{"compound": "PtAu3", "space_group": "Pm-3m", "system": "on the lattice of PtPd3", "method": "HSE12s", "remark": "without LO-TO splitting", "highest optical phonon frequency at Γ [cm-1]": 214}